DFT-PBEsol gives Ga2Sc5Te in #69 a density of states N(E) averaged over approximately E_F ± 0.4 eV of 1.232 states/eV per atom.
HISS predicts that substitutional S on the P site (6-fold site) in Co6P4Ti in #187 (1 in every 12 substituted) has a density of states N(E) averaged over approximately E_F ± 0.4 eV of 0.337 states/eV per atom.
hybrid DFT (HSE06) gives a neutral W vacancy in Pd6WZn in #123 (32-site supercell) a density of states N(E) averaged over approximately E_F ± 0.4 eV of 0.506 states/eV per atom.
optPBE-vdW predicts that a neutral Sc vacancy in OSc3Zn in #221 (40-site supercell) has a density of states N(E) averaged over approximately E_F ± 0.4 eV of 0.617 states/eV per atom.
DFT-PBEsol predicts that substitutional Pb on the Sn site in Ru2SnU2 in #127 (1 in every 6 substituted) has a density of states N(E) averaged over approximately E_F ± 0.4 eV of 1.996 states/eV per atom.
r2SCAN+D3(BJ)-ATM predicts that Ge3Hf3Ta2 in #193 has a density of states N(E) averaged over approximately E_F ± 0.4 eV of 0.505 states/eV per atom.
rev-vdW-DF2 predicts that Ca3Cu2Zn2Sb4 in P-3m1 (remark: doubtful: the average over energy may be far from the value at the Fermi level itself, and can even change the other way) has a density of states N(E) averaged over approximately E_F ± 0.4 eV of 0.150 states/eV per atom.
GFN1-xTB (tight binding) gives Mo2S8TiW in #25 (remark: doubtful: it relaxed to a cell whose proportions differ from the given one's by over 8%) a density of states N(E) averaged over approximately E_F ± 0.4 eV of 0.419 states/eV per atom.
DFT-PBEsol predicts that RuNi6Zn in P4/mmm has a density of states N(E) averaged over approximately E_F ± 0.4 eV of 1.384 states/eV per atom.
DFT (r2SCAN) gives neutral interstitial Ni in AlNiPPd4 in #123 (28-site supercell) a density of states N(E) averaged over approximately E_F ± 0.4 eV of 0.366 states/eV per atom.
GAM gives Cu substituting for Fe in Y2FeZnC in P4/mmm (1 in 6) a density of states N(E) averaged over approximately E_F ± 0.4 eV of 0.578 states/eV per atom.
MVS gives a neutral Ag vacancy (site 6 of 6) in Ag10BaZn2 in #2 (26-site supercell) a density of states N(E) averaged over approximately E_F ± 0.4 eV of 0.334 states/eV per atom.
vdW-DF2 predicts that FeGa in #166 has a density of states N(E) averaged over approximately E_F ± 0.4 eV of 0.786 states/eV per atom, a spin polarization ratio near the Fermi energy of -29.66 % and a maximum atom-resolved spin moment of 2.043 μ_B.
DFT (r2SCAN) gives substitutional Au on the Pd site in InPd4Sr in #216 (1 in every 16 substituted) a density of states N(E) averaged over approximately E_F ± 0.4 eV of 0.403 states/eV per atom.
DFT-PBEsol gives substitutional Mn on the Ni site in NiV3 in #223 (1 in every 8 substituted) a density of states N(E) averaged over approximately E_F ± 0.4 eV of 1.209 states/eV per atom.
vdW-DF-C09 gives a neutral Ga antisite on the Mg site in GaIr2Mg2 in #127 (40-site supercell) a density of states N(E) averaged over approximately E_F ± 0.4 eV of 0.264 states/eV per atom.
r2SCAN+rVV10 gives substitutional Fe on the Mn site in Cu2MnNi in #139 (1 in every 9 substituted) a density of states N(E) averaged over approximately E_F ± 0.4 eV of 0.419 states/eV per atom, a spin polarization ratio near the Fermi energy of -24.72 %, a total magnetic moment per cell of 38.71 μ_B and a maximum atom-resolved spin moment of 3.804 μ_B.
DFT (LDA) predicts that Mo10NbTaW4 in #123 has a density of states N(E) averaged over approximately E_F ± 0.4 eV of 0.501 states/eV per atom.
vdW-DF-cx gives substitutional Cl on the S site (next to 2 Hf and 1 V) in Hf2S8VZr in #10 (1 in every 16 substituted) a density of states N(E) averaged over approximately E_F ± 0.4 eV of 0.276 states/eV per atom, a spin polarization ratio near the Fermi energy of 88.91 %, a total magnetic moment per cell of 2.99 μ_B and a maximum atom-resolved spin moment of 1.666 μ_B.
DFT (LDA) predicts that AuSiY in #157 has a density of states N(E) averaged over approximately E_F ± 0.4 eV of 0.226 states/eV per atom.
DFT (LDA) predicts that AuBi2Y in #12 has a density of states N(E) averaged over approximately E_F ± 0.4 eV of 0.431 states/eV per atom.
OFR2 gives substitutional Al on the Si site in CLaMo2Si2 in #123 (1 in every 8 substituted) a density of states N(E) averaged over approximately E_F ± 0.4 eV of 0.513 states/eV per atom.
DFT (r2SCAN) gives a neutral Rh vacancy (5-fold site) in Al2CaRh2 in #129 (30-site supercell) a density of states N(E) averaged over approximately E_F ± 0.4 eV of 0.375 states/eV per atom.
DFT-PBEsol predicts that CuGeAsS in R3m has a density of states N(E) averaged over approximately E_F ± 0.4 eV of 0.120 states/eV per atom.
DFT (r2SCAN) gives Ge substituting for Al (site 2 of 2) in AgCu15Al4 in P4/mmm (12.5% Ge) a density of states N(E) averaged over approximately E_F ± 0.4 eV of 0.268 states/eV per atom.
DFT-PBEsol predicts that Mn2SiTa in #225 has a density of states N(E) averaged over approximately E_F ± 0.4 eV of 0.849 states/eV per atom, a spin polarization ratio near the Fermi energy of -41.64 % and a maximum atom-resolved spin moment of 0.530 μ_B.
OFR2 gives Fe4P2Sc in #136 a density of states N(E) averaged over approximately E_F ± 0.4 eV of 0.875 states/eV per atom, a spin polarization ratio near the Fermi energy of -3.65 % and a maximum atom-resolved spin moment of 0.874 μ_B.
r2SCAN+D3(BJ)-ATM+SOC gives Cd substituting for Au in Au3Cu in Pm-3m (1 in 24) a density of states N(E) averaged over approximately E_F ± 0.4 eV of 0.303 states/eV per atom.
hybrid DFT (HSE06) predicts that As2Hf3Sb2Zr in #156 has a density of states N(E) averaged over approximately E_F ± 0.4 eV of 0.230 states/eV per atom.
DFT (r2SCAN) gives As substituting for Ge (site 1 of 7) in Ge7Si6C3 in R3m (14.3% As) a density of states N(E) averaged over approximately E_F ± 0.4 eV of 0.155 states/eV per atom.
rev-vdW-DF2 gives Cr7MoTa4 in #10 (large pair separation) a density of states N(E) averaged over approximately E_F ± 0.4 eV of 1.078 states/eV per atom.
LAK gives Hf3Te in #82 a density of states N(E) averaged over approximately E_F ± 0.4 eV of 0.564 states/eV per atom.